First-principles data

Sr2MgAl in R3m (on the lattice of Sr2MgZn) was studied in r2SCAN, where its basal-plane ρλ equals 20.00 10⁻¹⁶ Ω m² and its (ρλ)_c equals 17.16 10⁻¹⁶ Ω m². Within LDA, Ba2SrAu in No. 123 is found to have a basal-plane ρλ of 20.67 10⁻¹⁶ Ω m² and a (ρλ)_c of 28.82 10⁻¹⁶ Ω m². Ti2BTe in No. 166 was studied in r2SCAN, where its basal-plane ρλ equals 9.724 10⁻¹⁶ Ω m² and its (ρλ)_c equals 57.72 10⁻¹⁶ Ω m². Cu3Ag in No. 139 (constrained to the Cu3In lattice) was studied in r2SCAN, where its basal-plane ρλ equals 7.493 10⁻¹⁶ Ω m² and its (ρλ)_c equals 7.524 10⁻¹⁶ Ω m². Zn in No. 166 was studied in PBEsol, where its basal-plane ρλ equals 7.118 10⁻¹⁶ Ω m² and its (ρλ)_c equals 6.739 10⁻¹⁶ Ω m². Within PBEsol, LaYGa2Zn2 in No. 164 is found to have a basal-plane ρλ of 15.52 10⁻¹⁶ Ω m², a (ρλ)_c of 35.47 10⁻¹⁶ Ω m², a Poisson's ratio (Voigt–Reuss–Hill average) of 0.214, a polycrystalline longitudinal sound velocity of 4.726 km s⁻¹, an aggregate shear-wave velocity V_S of 2.852 km s⁻¹ and a Debye temperature Θ_D from the average sound velocity of 340.8 K. Ti2VZn in No. 123 was studied in r2SCAN, where its basal-plane ρλ equals 7.168 10⁻¹⁶ Ω m² and its (ρλ)_c equals 14.99 10⁻¹⁶ Ω m². Within PBEsol, TiGaSb in P4/nmm is found to have a basal-plane ρλ of 9.897 10⁻¹⁶ Ω m², a (ρλ)_c of 13.67 10⁻¹⁶ Ω m², a Poisson's ratio (Voigt–Reuss–Hill average) of 0.269, a polycrystalline longitudinal sound velocity of 4.912 km s⁻¹, an aggregate shear-wave velocity V_S of 2.761 km s⁻¹ and a Debye temperature Θ_D from the average sound velocity of 344.7 K.